Computed values

r²SCAN gives GaAs [F-43m] (in tension along [100], other stresses relaxed) a length of the most stretched Ga–As bond at 12.5% tensile strain of 2.518 Å, a length of the most stretched Ga–As bond at 15% tensile strain of 2.535 Å, a length of the most stretched Ga–As bond at 17.5% tensile strain of 2.553 Å, a length of the most stretched Ga–As bond at 20% tensile strain of 2.573 Å, a length of the most stretched Ga–As bond at 22.5% tensile strain of 2.593 Å and a length of the most stretched Ga–As bond at 25% tensile strain of 2.612 Å.